{"compound": "pristine Mo(110)", "system": "band of the wag of NH2 bonded to two Mo (mixed with the twist of NH2 bonded to two Mo; the lower in wavenumber of 2 such; one mode per cell) at the reacting site after the step N2H4 → NH2* + NH2* (N2H4 dissociates at its N-N bond), A_cell = 1.1 nm²", "method": "r2SCAN+rVV10", "remark": "the product may have lower forms", "contribution of the assigned motion to the band [%]": 70}
{"compound": "(10-10)-oriented β-Si3N4 with 4.5 NH2 and 4.5 NH surface species per nm²", "system": "band of the wag of NH2 bonded to Si (mixed with the motion of the slab's own bonds; 6 modes per cell) at the reacting site before the step N-H* + HfCl4 → N-HfCl3* + HCl, A_cell = 1.3 nm²", "method": "r2SCAN+rVV10", "remark": "less sure, as it couples to atoms that were held", "contribution of the assigned motion to the band [%]": 70}
{"compound": "aminated monoclinic HfO2(001) with 3.8 bridging NH2 and 3.8 bridging OH per nm²", "system": "band of the twist of NH2 bonded to two Hf (mixed with the wag of NH2 bonded to two Hf; 3 modes per cell) at the reacting site before the step N-H* + HfCl4 → N-HfCl3* + HCl, A_cell = 1.1 nm²", "method": "r2SCAN+rVV10", "contribution of the assigned motion to the band [%]": 61}
{"compound": "α-cristobalite SiO2(101) with 4.9 single silanols per nm²", "system": "band of the skeletal bend at CH bonded to two C and Mg (mixed with the bend of CH bonded to two C and Mg; the higher in wavenumber of 2 such; 2 modes per cell) at the reacting site after the step O-SiMe3* + MgCp2 → O-Mg(C5H5)* + Si(C5H5)Me3 (earlier: SiMe3(NMe2) binds at O-H and loses NMe2 as HNMe2), 1.6 nm² cell", "method": "r2SCAN+rVV10", "remark": "the product may have lower forms", "contribution of the assigned motion to the band [%]": 54}